Chromium at the silicon position (Cr_Si) in 3C-SiC (F4̄3m) (charge +2, no free-carrier scattering) was studied in HSE06 (partly with r²SCAN force constants) + T-matrix and Boltzmann transport (remark: the same calculation in r2SCAN missed its lab check on dopants that give free carriers; the defect's scattering is probably a little low; may not be converged in the phonon mesh; from a small supercell, whose images affect the defect strongly), where its concentration of defects at which the phonon thermal conductivity at room temperature falls by 10% equals 7.3e+18 per cm³ and its concentration of defects at which the phonon thermal conductivity at room temperature falls by 50% equals 1.3e+20 per cm³.

Zirconium on a lattice site (Zr_C) in cubic diamond (C) (neutral) was studied in r²SCAN + T-matrix and Boltzmann transport (remark: this method missed its lab check), where its concentration of defects at which the phonon thermal conductivity at room temperature falls by 10% equals 1e+18 per cm³ and its concentration of defects at which the phonon thermal conductivity at room temperature falls by 50% equals 1.4e+19 per cm³.